First-principles data

formula	case	functional	remark	Bader partial charge on that oxygen [e]
interstitial O in non-crystalline In2O3	charge -1, with O bonded to In at 2.20 Å, In at 2.28 Å, In at 2.30 Å, In at 2.40 Å	r²SCAN	a learned potential made the glass; a lower form of another sort isn't counted	-1.04
interstitial O in a non-crystalline In-Ga-Zn mixed oxide (In:Ga:Zn = 2:1:1 by moles of metal)	charge -1, with O bonded to Zn at 1.94 Å, Zn at 1.99 Å, Zn at 2.14 Å, In at 2.42 Å	r²SCAN	a learned potential made the glass	-1.02